Computed values

m-hafnia, C–Si defect pair (C_O–Si_Hf), charge -2, on the O site with 4 Hf at 2.14 to 2.25 Å, atom: Hf with 6 O at 2.05 to 2.27 Å and 1 C at 2.27 Å, 2.3 Å from the defect by r²SCAN ΔSCF (remark: such values missed their lab check, which had only other elements; the frozen core may make Hf's shifts 10 to 20% too large) → binding-energy shift of the Hf 4f photoemission peak from its position in the defect-free material -1.27 eV, initial-state term of ΔEB(Hf 4f) (defective minus perfect crystal) -1.01 eV, final-state contribution to the Hf 4f core-level shift relative to the perfect crystal -0.26 eV
low-density non-crystalline InGaZnO4 (mass density 5.53 g/cm³), Ga atom (neighbours O at 1.83, 1.83 and 1.86 Å; H at 1.64 Å; nearest metal Zn at 3.09 Å; 1.64 Å from the defect) at an O vacancy holding two H (charge +2; as one H on metal and a hydroxyl; the missing O was bonded to 1 Ga and 2 Zn; nearest metals Ga at 2.1 Å, Zn at 2.2 Å, Zn at 2.5 Å, Zn at 3.3 Å and Ga at 3.9 Å) by r²SCAN ΔSCF (remark: not checked against measurements; a learned potential made the glass; without the cell's charged background, about 0.2 eV higher per unit of positive charge) → Ga 2p core-level binding energy shift relative to the Ga average in the defect-free film -0.03 eV
a free-standing (010) film of 2 cation layers cut from polar orthorhombic (Pca21) Hf0.5Zr0.5O2, polar axis c, Hf and Zr in alternate planes, with 2 × (O replaced by 2 F) on each face per 27 Å² cell by r²SCAN+rVV10 (remark: not checked against measurements; it may have no barrier to the lower form; rough, as the bare film leaves this phase; only metastable) → ΔE per O → 2 F exchange vs. the bare slab (HF in, H2O out, negative if favorable) -2.366 eV
bare Ru(0001) surface, reaction Ru(cymene)(chd) → C16H21Ru* + H* (by C-H scission; Ru(cymene)(chd) = (1,3-cyclohexadiene)(p-cymene)ruthenium) at a full inhibitor layer of acetic acid (bound by AcOH → C2H3O2* + ½ H2; 7.6 per nm²), A = 1.57 nm² per cell by rev-vdW-DF2//r²SCAN+rVV10 (remark: not checked against measurements; from a constrained structure, not a true saddle; the inhibitors move aside, over an unknown barrier) → ETS − E(separated reactants) 4.38 eV, ΔE‡ (from the adsorbed state) 4.86 eV, increase in TS energy caused by the inhibitor, relative to the uninhibited surface, each at its best site 6.21 eV
gas-phase reaction Sn(NEt2)4 + HF → SnF(NEt2)3 + HNEt2 by transition-state theory on r²SCAN-D4//PBE0-D3(BJ) (remark: not checked against measurements; the reactants first form a complex; the barrier from the reactants' complex may be much higher) → log10 of the effective first-order rate constant in s⁻¹ for 100 Pa of coreactant at 400 °C 6.8
gas-phase reaction PbH4 → PbH2 + H2 by PBE0-D3(BJ) (remark: not checked against measurements) → reaction enthalpy at 298 K -10.6 kJ mol⁻¹, reaction entropy change at 298 K, 1 bar 130 J/(mol K)
AlF3 in its bulk form (R-3c), etch reaction AlF3(s) + 3 CH4(g) → Al(CH3)3(g) + 3 HF(g) by r²SCAN+rVV10 → overall reaction energy, normalised to the number of atoms removed 9.40 eV
amorphous phase of In-Ga-Zn-O with 1:4:1 cation stoichiometry, In atom (neighbours O at 2.09, 2.14, 2.24, 2.25, 2.37 and 2.39 Å; nearest metal Ga at 3.14 Å; 4.68 Å from the defect) at an O vacancy (charge +1; the missing O was bonded to 1 In, 2 Ga and 1 Zn; nearest metals Ga at 1.8 Å, In at 2.3 Å, Zn at 2.7 Å, Ga at 2.8 Å and Zn at 3.2 Å) by r²SCAN (remark: a learned potential made the glass; this form is never the stable one in HSE06) → integrated s spin density within the atom's PAW sphere 0.003 electrons, on-site p spin magnetisation within the PAW radius 0.000 electrons, d-orbital spin population in the atom's PAW sphere 0.000 electrons
tungsten mononitride (WN) (Pm-3m, No. 221), H interstitial migration by PBEsol on rescaled r²SCAN geometries (remark: not checked against measurements) → activation barrier for 3D migration neglecting zero-point vibrational energy 1.69 eV, 3D diffusion barrier with r2SCAN zero-point correction 1.65 eV
amorphous TiO2 with 4.1 OH per 100 Å² of surface, reaction O-H* + Hf(NMe2)4 → O-Hf(NMe2)3* + HNMe2 (Hf(NMe2)4 = tetrakis(dimethylamido)hafnium) at a full inhibitor layer of butanethiol (bound by BuSH + OH* → C4H9S* + H2O; 2.7 per nm²), less one molecule per cell,, A = 1.46 nm² per cell by rev-vdW-DF2//r²SCAN+rVV10 (remark: not checked against measurements; one patch of a glass that a learned potential made) → ΔE_rxn (separated reactants → adsorbed products) -2.37 eV, E(separated products) − E(separated reactants) -1.62 eV
twin boundary on (11-26) in WC-type MoP by r²SCAN (remark: not checked against measurements) → W_sep 3.05 J/m2
the aqueous equilibrium [Cu(NH2OH)(H2O)3]⁺ + NH2OH ⇌ [Cu(NH2OH)2(H2O)]⁺ + 2 H2O, ligand, in any protonation state: hydroxylamine by ωB97M-V/SMD//B3LYP-D4 with no outer waters (remark: this method missed its lab check; the method's mean absolute error on like measurements is 8.1 log units) → log10 of the complex formation constant at 25 °C 4.7, standard reaction Gibbs energy at 25 °C -26.8 kJ mol⁻¹
amorphous phase of In-Ga-Zn-O with 2:1:1 cation stoichiometry, O atom (bonded to 2 In and 1 Ga; 3.50 Å from the defect) at an O vacancy (charge +2; the missing O was bonded to 2 In and 1 Zn; nearest metals In at 2.2 Å, Zn at 2.4 Å, In at 2.4 Å, In at 3.1 Å and Zn at 3.2 Å) by LAK on r²SCAN geometries (remark: such values missed their lab check; a learned potential made the glass) → ¹⁷O quadrupolar coupling constant C_Q 5.25 MHz
formation of CH2* and an adsorbed nitrogen atom from CH2N* on nitrogen/titanium-terminated TiN(100) by optB88-vdW//rev-vdW-DF2 (remark: the same calculation in rev-vdW-DF2 missed its lab check; a much lower path may exist) → activation energy from the adsorbed reactant 2.75 eV
gaseous Ge(SiH3)3, name: tris(silyl)germanium by binary-encounter-Bethe (BEB) theory on Hartree-Fock orbitals with an ωB97M-V threshold (remark: not checked against measurements) → Maxwellian-averaged ionization rate coefficient at an electron temperature of 2 eV 8.6e-16 m³/s, Maxwellian-averaged ionization rate coefficient at an electron temperature of 3 eV 5.6e-15 m³/s, Maxwellian-averaged ionization rate coefficient at an electron temperature of 5 eV 3.1e-14 m³/s, Maxwellian-averaged ionization rate coefficient at an electron temperature of 10 eV 1.4e-13 m³/s
ScAl7N8 (Cm), Cl on N's site, an ordered alloy, on the 2a site with 4 Al neighbours at a mean 1.94 Å, in the growth that favours it most, with chemical potentials relative to the elements of -2.82 eV for Cl and -3.05 eV for N by r²SCAN with HSE06 band edges (remark: the host itself is unstable; the chemical potentials are unsure; not converged with the cell's size; not checked against measurements) → E_f(q = +2, EF = E_VBM) -3.52 eV, E_f(q = 0, EF = E_VBM) 6.13 eV, E_f(q = -3, EF = E_VBM) 22.82 eV, formation energy with the Fermi level at midgap 1.83 eV
silanol-terminated SiO2 (α-cristobalite, (101) face) with 4.9 single ≡Si–OH sites per nm², Nb atom (bonded to 5 O, and to O of the surface) of intact adsorbed Nb(OEt)5, surface coverage 0.61 nm⁻² by HSE06 ΔSCF on r²SCAN+rVV10 geometries (remark: its lab check passed, but had no case like this; its calibration, in a metal, may not carry over; less sure for a transition metal in a compound) → Nb 3d5/2 core-level binding energy (CLBE, from the surface's pre-adsorption vacuum level, aligned to one measured peak) 212.31 eV
isolated slab with 6 metal-atom layers built from bulk ferroelectric Pca21 HfO2 in the (001) orientation, polarization along c, 1×2 surface cell, positive and negative polar surfaces bearing 2 OH⁻ and 2 H⁺ respectively, Be-doped (1 on Hf sites, with 1 O vacancy, per 52 Å² cell), dopants in the surface cation layer on the negative side by PBEsol on r²SCAN+rVV10 geometries (remark: not checked against measurements; includes a lasting rearrangement of the host) → solution energy (taking up wurtzite BeO and giving off monoclinic HfO2) 0.009 eV per Be
the aqueous equilibrium [Ni(H2O)6]²⁺ + C6H4O2²⁻ ⇌ [Ni(C6H4O2)(H2O)4] + 2 H2O, ligand, in any protonation state: catecholate by r²SCAN-D4/SMD//B3LYP-D4 with 12 explicit outer waters (remark: the same calculation in ωB97M-V/SMD missed its lab check; the method's mean absolute error on like measurements is 1.9 log units) → log10 of the complex formation constant at 25 °C 15.2
the gas-phase reaction GeHMe3 → GeHMe2 + Me by PBE0-D3(BJ) → BDE_298 326.0 kJ mol⁻¹, reaction entropy change at 298 K, 1 bar 169 J/(mol K)
amorphous organosilicate dielectric (SiCOH) with a CH2 bridge fraction of 0.25 (model composition Si32C16O48H32), reaction Si-C + NH3 → Si-NH2 + H-C of one molecule with one Si-C bond, 1.86 Å bond selected for a low-energy activated complex, first shell of 2 O and 2 C for the attacked Si, 2 H and 2 Si for the leaving C, Si–C–neighbor angles 105°, 106°, 126° by r²SCAN on r²SCAN+rVV10 geometries (remark: the same calculation in r2SCAN+rVV10 missed its lab check on reaction energies; the glass is a bond-switching model) → net reaction energy E_rxn (reference: molecule in vacuum and empty glass matrix, negative values favorable) -0.24 eV
Cu(110) under 3% of biaxial tension by r²SCAN+rVV10 → d-band centre of top-layer Cu with respect to EF -2.35 eV
Si(100)-(2×1) with one NH2 and one H coadsorbed on each dimer in a non-alternating arrangement along the row, N atom (in C9H24HfN3; bonded to 2 C and Hf; one of 3 alike) of the adsorbed product of the step N-H* + Hf(NEtMe)4 → N-Hf(NEtMe)3* + HNEtMe, surface coverage 0.85 nm⁻² by r²SCAN on r²SCAN+rVV10 geometries (remark: the product may have lower forms) → Bader charge on N in the ground state -1.30 e, Q_Bader of N (final state, incl. core-hole charge) -1.20 e, screening electrons gained by the adsorbate with the core hole (Bader count, which overstates charge transfer) 0.15, difference between the highest and lowest initial-state N 1s shifts of like atoms 0.27 eV
a Si vacancy near the interface of HfO2 on Si(001), 8.5 Å into the Si from interface 1, the upper (001) face of Si against HfO2, at a site bonded to 4 Si by HISS (remark: one site in one model; shallow levels aren't counted; the defect moves or rebonds away from this site) → stable defect charge at EF − EV = 0, with EV that of Si 1 e, stable charge q with the Fermi energy at the bottom of the Si conduction band -1 e